Simulation summary

* Nb3Ti2N5 [No. 139], (110) surface, 8.6 Å film: HSE06 hybrid DFT DOS within ~0.2 eV of EF 0.292 states/eV per atom
* Cu2I3 [No. 9]: BEEF-vdW DOS within ~0.2 eV of EF 0.879 states/eV per atom
* Pu (plutonium) [No. 70], (001) surface, 10.5 Å film: r2SCAN+SOC DOS within ~0.2 eV of EF 2.337 states/eV per atom
* fluorite-type In2Pt: N12 DOS within ~0.2 eV of EF 0.384 states/eV per atom, Fermi velocity averaged over the Fermi surface 11.28 10⁵ m/s
* DyNi2Si2 [I4/mmm], (100) surface, 3.9 Å film: DFT (PBEsol) DOS within ~0.2 eV of EF 2.071 states/eV per atom, spin polarization around the Fermi energy -60.54 %, maximum local spin moment 4.603 μB
* TiWNb2O8 [No. 65], (100) surface, 6.8 Å film: HSE06 hybrid DFT DOS within ~0.2 eV of EF 0.238 states/eV per atom
* AgPd2Sr2 [No. 127], (100) surface, 11.1 Å film: HSE06 hybrid DFT DOS within ~0.2 eV of EF 0.321 states/eV per atom
* GaMg3 [No. 187]: r2SCAN meta-GGA DOS within ~0.2 eV of EF 0.347 states/eV per atom
* Pd4Ni2Ge2Si [Amm2], (010) surface, 5.4 Å film: N12 DOS within ~0.2 eV of EF 0.450 states/eV per atom
* Ga2Pd6Sc [No. 12]: r2SCAN+D3(BJ) DOS within ~0.2 eV of EF 0.383 states/eV per atom
* SnZr8 [No. 139], (110) surface, 20.4 Å film: DFT-LDA DOS within ~0.2 eV of EF 1.434 states/eV per atom
* MoPAs [No. 12], (110) surface, 11.8 Å film: r2SCAN+SOC DOS within ~0.2 eV of EF 0.454 states/eV per atom
* Ag2Al [C2/m]: HSE06 hybrid DFT DOS within ~0.2 eV of EF 0.247 states/eV per atom
* Al3ZnMg3Ge2 [No. 189], (10-10) surface, 17.5 Å film: r2SCAN+rVV10 DOS within ~0.2 eV of EF 0.274 states/eV per atom
* AgPtY [No. 63]: DFT (PBEsol) DOS within ~0.2 eV of EF 0.433 states/eV per atom, arithmetic mean of the Voigt and Reuss shear moduli 38.34 GPa, Young's modulus (Voigt–Reuss–Hill average) 103.8 GPa, Poisson's ratio (Voigt–Reuss–Hill average) 0.354, speed of sound (longitudinal, polycrystalline) 3.929 km/s, transverse elastic wave velocity in the polycrystal 1.870 km/s
* GaAu5Sr [No. 119]: DFT (PBEsol) DOS within ~0.2 eV of EF 0.312 states/eV per atom